Computed values

HSE06 gives a Si dangling bond (backed by two Si and one O) near the interface of SiO2 on Si(001) under 1.5% biaxial tension (0.8 Å into the Si from interface 2) (remark: one site in one model; this method failed its lab check) a vertical transition level relative to the Si valence band maximum, q = +1 → 0 of 0.75 eV, an ionic relaxation energy in charge state 0 after a vertical transition from charge state +1 of 0.30 eV, a vertical transition level relative to the Si valence band maximum, q = 0 → +1 of -0.04 eV, an ionic relaxation energy in charge state +1 after a vertical transition from charge state 0 of 0.49 eV and a mass-weighted distortion ΔQ (+1/0) of 2.8 amu^½ Å.